Computed values

Within GGA-PBEsol, TiTaGe2 (space group Cmmm) is found to have a D(E) averaged from about 0.2 eV below to about 0.2 eV above EF of 0.512 states/eV per atom and a Fermi velocity averaged over the Fermi surface of 4.414 10⁵ m/s.
hexagonal N₂NbZr (space group P-6m2, #187) (biaxial ε∥ = -1.5%, (0001) plane) was studied in GGA-PBE, where its D(E) averaged from about 0.2 eV below to about 0.2 eV above EF equals 0.349 states/eV per atom, its Fermi velocity averaged over the Fermi surface equals 4.346 10⁵ m/s, its strain-induced change in total energy equals 9.896 meV atom⁻¹ and its mean in-plane stress σ∥ (positive = tensile) equals -9.651 GPa.
Ti2GaAl (space group P4/mmm) (+3% uniaxial strain along [110]) was studied in r²SCAN, where its D(E) averaged from about 0.2 eV below to about 0.2 eV above EF equals 0.740 states/eV per atom and its Fermi velocity averaged over the Fermi surface equals 3.945 10⁵ m/s.
trigonal MoN₂Zr (space group P-3m1, #164) was studied in r²SCAN, where its D(E) averaged from about 0.2 eV below to about 0.2 eV above EF equals 0.298 states/eV per atom and its Fermi velocity averaged over the Fermi surface equals 3.756 10⁵ m/s.
Within GGA-PBE, ScNbSi2 (space group Pmc21) (-1.5% biaxial strain in the (001) plane) is found to have a D(E) averaged from about 0.2 eV below to about 0.2 eV above EF of 0.271 states/eV per atom, a strain-induced change in total energy of 6.396 meV atom⁻¹ and a mean in-plane stress σ∥ (positive = tensile) of -4.096 GPa.
monoclinic ordered Hf₀.₂₅Zr₀.₂₅Ti₀.₅Si (space group Pm, #6) (biaxial ε∥ = +1.2%, (001) plane) was studied in GGA-PBEsol, where its D(E) averaged from about 0.2 eV below to about 0.2 eV above EF equals 0.283 states/eV per atom, its strain-induced change in total energy equals 3.875 meV atom⁻¹ and its mean in-plane stress σ∥ (positive = tensile) equals 3.334 GPa.
delta-H₂Zr was studied in DFT-LDA, where its D(E) averaged from about 0.2 eV below to about 0.2 eV above EF equals 0.454 states/eV per atom and its Fermi velocity averaged over the Fermi surface equals 2.629 10⁵ m/s.
Within RPBE, C15 Zn₂Zr (space group Fd-3m, #227) is found to have a D(E) averaged from about 0.2 eV below to about 0.2 eV above EF of 1.238 states/eV per atom.
Within GGA-PBEsol, a sheet of NbMoO4 (+2.4% biaxial strain in its plane) is found to have a D(E) averaged from about 0.2 eV below to about 0.2 eV above EF of 0.307 states/eV per atom, a strain-induced change in total energy of 25.09 meV atom⁻¹ and a mean in-plane stress (σxx + σyy)/2 (negative in compression) of 6.854 N/m.
orthorhombic C₂Hf₄N₃Zr (space group Imm2, #44) was studied in TPSS, where its D(E) averaged from about 0.2 eV below to about 0.2 eV above EF equals 0.265 states/eV per atom.
Within DFT-LDA, ZrMoC2 (space group R-3m) (-3.6% uniaxial strain along [0001]) is found to have a D(E) averaged from about 0.2 eV below to about 0.2 eV above EF of 0.350 states/eV per atom, a Fermi velocity averaged over the Fermi surface of 4.892 10⁵ m/s, a strain-induced change in total energy of 21.14 meV atom⁻¹ and a σ_uniaxial (tensile > 0) of -16.74 GPa.
Within optB86b-vdW, cubic In₂Sn (space group Fm-3m, #225) (in the Mg₂Sn lattice) (remark: doubtful) is found to have a D(E) averaged from about 0.2 eV below to about 0.2 eV above EF of 0.200 states/eV per atom.
Within GGA-PBE, hexagonal Na₂S₄WZr (space group P-6m2, #187) ((11-20) in-plane biaxial strain of +1.5%, no out-of-plane cell relaxation) is found to have a D(E) averaged from about 0.2 eV below to about 0.2 eV above EF of 0.700 states/eV per atom, a strain-induced change in total energy of 2.931 meV atom⁻¹ and a mean in-plane stress σ∥ (positive = tensile) of 1.914 GPa.
Within DFT-LDA, AlCu (space group P-1) (+1% uniaxial strain along [001]) is found to have a D(E) averaged from about 0.2 eV below to about 0.2 eV above EF of 0.217 states/eV per atom.
orthorhombic CdNa (space group Pmmn, #59) was studied in PW91, where its D(E) averaged from about 0.2 eV below to about 0.2 eV above EF equals 0.429 states/eV per atom.
As measured, PdMn (CuAuI type, P4/mmm) has an ordered moment of 4.4 μB (for Mn, 298 K, neutron diffraction). Within r2SCAN+rVV10, L10 PdMn (space group P4/mmm) (remark: not the ground state) is found to have a D(E) averaged from about 0.2 eV below to about 0.2 eV above EF of 0.281 states/eV per atom, a Fermi velocity averaged over the Fermi surface of 7.676 10⁵ m/s, a DOS spin polarization near EF of -15.62 % and a largest single-site spin moment (m_max) of 4.157 μB.